Task: estimate the GAM result for Be2Si2As3P (space group C2).
Answer: volume 18.8 Å³ per atom

Q: What does r2SCAN give for orthorhombic CaPtNiGe₂ (space group No. 22)?
A: The volume is 17.7 Å³ per atom.

Q: What does r2SCAN give for orthorhombic MoCu₂Ru₂Ni₃ (space group No. 25)?
A: The volume is 12.3 Å³ per atom.

Task: estimate the PBEsol result for hexagonal RbAlPH (space group No. 186).
Answer: volume 21.3 Å³ per atom